Zr2InC MAX phase(10-10) slab | DFT-PBEsol | surface energy γ: 1.9 J m⁻²
Bi3AsO6 in P-1 | a learned potential, on slabs that it relaxed and DFT didn't | average surface energy of the equilibrium crystal shape from slabs relaxed with a machine-learned potential rather than DFT: 0.34 J m⁻² | Wulff area fraction of the main facet family from slabs relaxed with a machine-learning potential but not with DFT: 31 % | flatness of the Wulff polyhedron based on surface slabs relaxed only with a machine-learned force field: 1.27 | equilibrium crystal shape (ECS) elongation from MLFF-relaxed slabs without DFT relaxation: 2.1 | ECS sphericity from MLFF-relaxed slabs without DFT relaxation: 0.80
MgAl4As4Te in Pca21 | DD-RSH-CAM with spin-orbit coupling | calculated DD-RSH-CAM minimum direct gap minus fundamental gap: 0.00 eV
eta2-CuAl in C2/m | DFT (r2SCAN) | formation enthalpy: -0.2 eV atom⁻¹; vs expt.: formation enthalpy = -39.9 kJ/mol, or -0.207 eV/atom (η2)